Compound & Symmetry & System & Theory & Remark & E$_{surf}$ [J/m2] & experiment \\
\hline
GaAlNP & R3m, #160 & (11-20)-oriented surface, film thickness 5.2 Å & PBE+D4 & doubtful: it includes the strain energy of another functional's geometry & 1.0 & - \\
VCoSi & F-43m & (110) surface, 9.6 Å film & DFT-PBE & - & 2.7 & - \\
MoNiSi & F-43m, #216 & (110)-oriented surface, film thickness 9.9 Å & DFT-PBE & - & 1.7 & - \\
CoAl6 & I4/mmm & (100) surface, 4.2 Å film & DFT-PBEsol & - & 1.6 & - \\
RuNi$_3$N & C2/m, #12 & (010)-oriented surface, film thickness 5.9 Å & DFT-PBE & - & 1.9 & - \\
CoCuSi$_2$ & Pmc2$_1$, #26 & (010)-oriented surface, film thickness 5.8 Å & SevenNet-0 (machine-learned potential) & - & 1.4 & - \\
δ′-niobium(III) nitride & - & (10-10)-oriented surface, film thickness 7.8 Å & DFT-PBEsol & doubtful: it includes the strain energy of another functional's geometry & 2.6 & - \\
TiPdSi$_2$ & Pmn2$_1$, #31 & (100)-oriented surface, film thickness 7.8 Å & DFT-PBE & - & 1.1 & - \\
ordered Hf$_{0.5}$Zr$_{0.5}$N & P4/mmm, #123 & (110)-oriented surface, film thickness 4.6 Å & DFT-PBE & - & 1.5 & - \\
NbVO$_5$ & Cm, #8 & (010)-oriented surface, film thickness 5.6 Å & SevenNet-l3i5 (machine-learned potential) & - & 0.4 & - \\
HfTiC & Cmmm & (100) surface, 10.6 Å film & DFT-PBE & - & 2.2 & - \\
W3Mo & Cmmm & (010) surface, 6.7 Å film & EAM (force field) & - & 2.5 & - \\
hafnium germanate & Cmmm, #65 & (010)-oriented surface, film thickness 13.4 Å & DFT-PBE & - & 1.0 & - \\
silver bismuth sulphide & R-3m, #166 & (11-20)-oriented surface, film thickness 8.1 Å & DFT-PBE & - & 0.3 & - \\
alpha-titanium & - & (0001)-oriented surface, film thickness 11.3 Å & MEAM (force field) & - & 2.1 & Ti (P63/mmc): mean surface energy = 1.7 J/m² \\
LiBiSeTe & Pmn2$_1$, #31 & (100)-oriented surface, film thickness 6.7 Å & DFT (LDA) & doubtful: it includes the strain energy of another functional's geometry & 0.5 & - \\